[ωB97X-D3(BJ)] transition state of the gas-phase ligand exchange Cu(iPr-amd) + SiH(CH3)3 → CuH + Si(CH3)3(N(C(CH3)(NCH(CH3)2))(CH(CH3)2)), singlet path; iPr-amd: N,N'-diisopropylacetamidinate: forming Si–N bond length = 2.31 angstrom, Mayer bond order of the incipient Si···N bond = 0.36
[B3LYP-D4/C-PCM] Ge–Si bond cleavage in GeH2(SiH3)-SiH3 (a cluster model of SiGe) by F⁻ in aqueous solution, no further explicit waters, etchant at 1 mol/L, direct path with no adduct (remark: this method missed its lab check; rough, as its top isn't a saddle; with so few waters the barrier may be far off; ωB97M-V's barriers for Ge and SiGe are far above those from measured etch rates): rise in G at 25 °C evaluated between the same two points as the ωB97M-V barrier = 116.6 kJ/mol
[DFT (PBEsol)] In/Pt(100) (single adatom) (remark: the same calculation in r2SCAN+rVV10 missed its lab check on barriers): adatom migration barrier for hopping in the most favorable direction = 0.681 eV, exchange diffusion barrier with a surface atom = 0.756 eV
[r²SCAN on r²SCAN+rVV10 geometries] GeSe in the amorphous state, reaction Ge-Ge + HF → Ge-F + H-Ge of one molecule with one Ge-Ge bond, at one 2.55 Å bond picked as typical, with the attacked Ge bonded to 2 Se and 2 Ge, and the leaving Ge to 3 Se and 1 Ge at angles of 105°, 115° and 132° to the bond (remark: barely checked against measurements; a learned potential made the glass; probably about 0.2 eV too low, to judge by coupled cluster on molecules): energy of the activated complex relative to the free gas and the bare glass = 1.40 eV, reaction barrier measured from the molecule's most stable state beside the bond = 1.00 eV
[rev-vdW-DF2//r²SCAN+rVV10] hydroxylated monoclinic ZrO2(-111), with 4.5 bridging OH per nm², reaction O-H* + Zr(OtBu)4 → O-Zr(OtBu)3* + tBuOH (first ligand exchange), 1.33 nm² cell (remark: r2SCAN+rVV10 missed its lab check on barriers): transition-state energy above the adsorbed reactants = 0.76 eV, energy of the transition state with respect to the infinitely separated reactants = -1.42 eV, reverse barrier from the adsorbed products = -0.01 eV
[PBE0-D3(BJ)//ωB97X-D3(BJ)] the gas-phase dissociative electron attachment e⁻ + Pt(OH)(dmap) → Pt(OH) + dmap⁻, dmap: 1-dimethylamino-2-propoxo (remark: not checked against measurements): thermochemical threshold Eth(0 K) = 2.32 eV
[r2SCAN meta-GGA] O vacancy near the o-Hf0.5Zr0.5O2(100)/a-Al2O3 interface, 5.1 Å into the amorphous Al2O3 from interface 1, total charge 0, reaction: the O vacancy + H2 → 2 H on its cations (remark: one path at one site in one model; may include a change elsewhere in the stack; only H's modes are counted, with one too many at the saddle; not checked against measurements): ΔZPE of the forward barrier for H = -0.073 eV, change in forward barrier height due to zero-point energy, deuterated = -0.051 eV, ΔZPE of the reverse barrier with hydrogen = -0.052 eV, ΔZPE‡_rev (D) = -0.037 eV, ZPE(final state) − ZPE(initial state), H isotope = -0.021 eV, ΔE_ZPE (reaction, D) = -0.015 eV
[r2SCAN meta-GGA] a-InGaZnO (In:Ga:Zn = 1:2:1), O atom (bonded to 2 Ga and 1 Zn; 2.99 Å from the defect) at interstitial H (charge -1; as H on metal; nearest metals Ga at 1.6 Å, Ga at 2.7 Å, Ga at 2.9 Å, Zn at 3.2 Å and Zn at 3.4 Å) (remark: such values missed their lab check; a learned potential made the glass; usually not the lowest form at this charge): ¹⁷O C_Q = 4.25 MHz, η (EFG) = 0.26
[r2SCAN meta-GGA] zinc-blende GaP [F-43m], Si on Ga's site next to Zn on Ga's site, in its lowest form at each charge (remark: not checked against measurements): lowest principal elastic dipole moment at charge 0 (positive sign: defect expands the lattice) = -2.8 eV, middle principal value of the elastic dipole tensor Pij at q = 0 (positive = expands the crystal) = -2.5 eV, largest principal value of the elastic dipole tensor in charge state 0 (positive for lattice expansion) = -2.5 eV
[BEEF-vdW on rescaled rev-vdW-DF2 geometries] Si/Al3Ti(110) (Al-terminated surface), 1.4 Si atoms/nm², most stable site (remark: the same calculation in rev-vdW-DF2 missed its lab check on pure metals; metastable, as a structure with a displaced host atom lies lower): adsorption energy of Si relative to elemental solid Si, negative if exothermic = -0.02 eV
[r2SCAN meta-GGA] substitutional N on an O site with added H near the amorphous SiO2/amorphous InGaZnO4 interface, 6.5 Å into the amorphous InGaZnO4 from interface 1 (remark: one site in one model; includes a wider rearrangement of the stack; an unsure charge correction; the passivant doesn't stay bonded at the defect; not checked against measurements): binding energy versus interstitial H 6.0 Å into amorphous InGaZnO4, positive if bound, p-type limit with EF at the a-InGaZnO4 VBM = 0.33 eV
[DFT (PBEsol)] a single Co adatom on diamond(111), with one H on each top C atom (remark: the same calculation in r2SCAN+rVV10 missed its lab check on metal adatoms; it has partly or wholly broken a bond of the surface): E_ads (vs. isolated atom, negative = bound) = -1.077 eV